amorphous SiO2 surface with an OH density of 4.1 nm⁻², reaction O-H* + HfCl4 → O-HfCl3* + HCl at a full inhibitor layer of CF3COOH (bound by CF3COOH + OH* → C2O2F3* + H2O; 3.4 per nm²), 1.45 nm² supercell, gas pressure 10 Pa by transition-state theory on HSE06-D3(BJ)//r2SCAN+rVV10 (remark: not checked against measurements; one patch of a glass that a learned potential made; the slab has a lower form; with estimated vibrations) => Arrhenius parameter Ea for the rate constant from the adsorbed state at 250 °C 1.47 eV, log k (base 10, k in s⁻¹) for the surface reaction from the adsorbed state at 250 °C -1.0, log10 kr (reverse reaction, kr in s⁻¹) at 250 °C 12.5, log10 of the probability of reaction per gas-surface collision at 250 °C -12.9